Computed values

r2SCAN+D4 predicts that a neutral native H interstitial (H<sub>i</sub>) in Ga<sub>2</sub>H<sub>2</sub>Sr [P-3m1] (pure-element reservoirs, 30-atom supercell) (remark: doubtful: it includes the strain energy of another functional's geometry) has a formation energy of 1.10 eV.
PET-OMat-S (machine-learned potential) predicts that the neutral Si vacancy (V<sub>Si</sub>) in ordered Ge<sub>1.5</sub>Si<sub>1.5</sub>N<sub>4</sub> [R3] (pure-element reservoirs, 28-atom supercell) has a formation energy of 9.66 eV.